First-principles data

r2SCAN+rVV10 predicts that TiCl4 adsorbed on GaAs(100)-(2×2), ending in As-S pairs (molecularly adsorbed at 0.78 per nm²) has a length of the shortest adsorbate-to-surface Ti-As bond of 2.75 angstrom and a largest Ti-Cl bond length change upon adsorption of 0.126 angstrom.